| compound | space group | system | theory | remark | result |
|---|---|---|---|---|---|
| AgTeF$_{6}$ | Fm$\bar{3}$m | - | r2SCAN | - | volume 19.9 Å³/atom |
| CaHgO$_{2}$ | R$\bar{3}$m | - | r2SCAN | - | mean phonon frequency (Ca) 226 cm-1; mean phonon frequency (Hg) 94 cm-1; mean phonon frequency (O) 398 cm-1 |
| Cs$_{4}$Mg$_{3}$F$_{10}$ | Cmce | - | HSE06 | - | electronic permittivity 2.14; refractive index 1.46; birefringence 0.009; reflectance below the gap 0.036; electronic polarisability 20.0 Å³ per formula unit |
| lanarkite-type Pb$_{2}$O(SeO$_{4}$) | - | holes | r2SCAN + spin-orbit coupling | - | Seebeck coefficient at 300 K (doping 1e+18 per cm³) 637 μV/K; Seebeck coefficient at 300 K (doping 1e+19 per cm³) 439 μV/K; Seebeck coefficient at 300 K (doping 1e+20 per cm³) 244 μV/K; Seebeck coefficient at 300 K (doping 1e+21 per cm³) 86 μV/K |
| InGa2As3 | Cc | - | r2SCAN and r2SCAN+rVV10 | - | static dielectric constant 14.3 |
| TiMnCoSi | F$\bar{4}$3m | T/K = 600 | r2SCAN | - | cubic forces at classical thermal displacements percent of harmonic 13; four phonon percent of heat carrying phonons scattering 16; tunnelling percent of conductivity 1 |
| AgBiCr$_{2}$O$_{8}$ | I$\bar{4}$ | - | r2SCAN + spin-orbit coupling | The undoped crystal's own electrons and holes change the coefficient by 10 μV/K or more up to 10¹⁹ per cm³ at 900 K, and the second set's often at heavier doping and lower temperature too. Those values hang on the gap, and on giving electrons and holes the same relaxation time. r2SCAN usually makes a gap too narrow. HSE06 gives these bands a gap of 2.28 eV; The holes are so heavy that they may hop rather than move in bands, which the calculation assumes | undoped conductivity over relaxation time (900 K) 0.0044 ×10¹⁸ per Ω m s |
| chalcopyrite BeSnP$_{2}$ | - | - | r2SCAN | - | mean longitudinal polar phonon 42 meV |